{"compound": "hydroxylated w-ZnO(0001) with a bridging OH coverage of 5.6 nm⁻²", "system": "Ga atom (in C2H6Ga; bonded to 2 C, and to 2 O of the surface) of reacted GaMe3 (split into C2H6Ga (on O) and CH3 (on Zn)), surface concentration Γ = 0.92 nm⁻²", "method": "r2SCAN on r2SCAN+rVV10 geometries", "remark": "the slab has an unscreened polarization field; other products may be lower", "ground-state Bader charge of Ga [e]": 1.51, "Bader charge on core-ionised Ga, counting the hole's positive charge [e]": 1.83, "core-hole-induced increase in the adsorbate's Bader electron count (overestimates CT)": 0.28}